Simulation summary

According to r²SCAN, Sc2Cu6Zn (space group P-3m1, trigonal) has a permittivity at 633 nm (ε1) of -11 and a permittivity at 633 nm (ε2) of 12.
At the r²SCAN+rVV10 level, C12H2AgCl2N4 (space group P2/c, monoclinic) shows an elastic constant (C44) of 6.0 GPa, an elastic constant (C55) of 10.2 GPa, an elastic constant (C66) of 10.4 GPa, an elastic constant (C15) of -0.2 GPa, an elastic constant (C25) of -0.8 GPa and an elastic constant (C35) of 5.0 GPa.
At the r²SCAN level, TlGaO2 (space group Ima2, orthorhombic) shows a distance to the next valence band of 0.56 eV.
At the r²SCAN level, VWAsP (space group Pmn2_1, orthorhombic) shows a states at the Fermi level per eV per atom of its element (V 3d) of 0.89, a states at the Fermi level per eV per atom of its element (W 5d) of 0.57, a states at the Fermi level per eV per atom of its element (As 4s) of 0.008, a states at the Fermi level per eV per atom of its element (As 4p) of 0.082 and a states at the Fermi level per eV per atom of its element (P 3p) of 0.085.
According to r²SCAN+rVV10, RbAuUTeSe2 (space group Cmcm, orthorhombic) has an energy above hull of 15 meV/atom, a cohesive energy of 4.22 eV/atom, a density of 7.26 g/cm³ and a formation energy with spin-orbit coupling of -1.124 eV/atom.
According to r²SCAN + spin-orbit coupling, HfTiMnFe (space group P4mm) has a magnetic anisotropy constant of 11.8 MJ/m³, a magnetic anisotropy energy of 2.3 meV per magnetic atom, a magnetic anisotropy field of 58 T, a magnetic hardness parameter of 7.47, a bound on the energy product of 53 kJ/m³ and a spin magnetisation of 0.52 T.
At the r²SCAN level, YPt2O4 (space group I4_1/a, tetragonal) shows a plasma frequency of 3.64 eV, a rms Fermi velocity of 5.14 ×10⁵ m/s, a resistivity times mean free path of 26.7 ×10⁻¹⁶ Ω m², a lowest plasma frequency of 0.30 eV, a highest plasma frequency of 4.46 eV and a resistivity times mean free path along best axis of 18.0 ×10⁻¹⁶ Ω m².
According to r²SCAN, Ca2Ir2Si2C (space group C2/m, monoclinic) has a calculated band gap with spin-orbit coupling of 0.00 eV.
According to r²SCAN, ordered V7W0.5Mo0.5 (space group Cmmm, orthorhombic) has an elastic constant (C11) of 274 GPa, an elastic constant (C12) of 99.8 GPa, an elastic constant (C13) of 116 GPa, an elastic constant (C22) of 230 GPa, an elastic constant (C23) of 154 GPa and an elastic constant (C33) of 239 GPa.
According to r²SCAN, Cu4As (space group I4/m, tetragonal) has an elastic constant (C16) of -8.4 GPa.
According to r²SCAN, Zr6MoTe2 (space group P-62m, hexagonal) has an elastic constant (C11) of 171 GPa, an elastic constant (C12) of 80.2 GPa, an elastic constant (C13) of 86.4 GPa, an elastic constant (C33) of 170 GPa and an elastic constant (C44) of 65.5 GPa.
At the r²SCAN+rVV10 shifted to the HSE06 gap level, C2H8CdCl2N4S2 (space group Pmn2_1, orthorhombic) shows a refractive index at long wavelengths of 1.84, an electronic permittivity of 3.40, a refractive index at 589 nm of 1.89, a birefringence at long wavelengths of 0.251, a birefringence at 589 nm of 0.276 and a Abbe number of 27.